First-principles data

1. CuAu-ordered Ga2PAs (space group P-4m2, #115), point defect P_i^0, 32-atom cell, μ_i = μ_i(pure element): PBE (remark: doubtful: it includes the strain energy of another functional's geometry) formation energy 3.92 eV